Computed values

According to optB88-vdW//rev-vdW-DF2, the reaction Ru(PhEt)(chd)* → Ru(cyclo[C(CH2CH2)CHCHCHCHCH])(chd)* + H* on Ru(10-15) (PhEt: ethylbenzene, chd: 1,3-cyclohexadiene) (remark: this method puts whole depositions too far uphill; a bond is so stretched that an adsorbate may be little more than its pieces) has a reaction energy with each species adsorbed separately of 0.13 eV.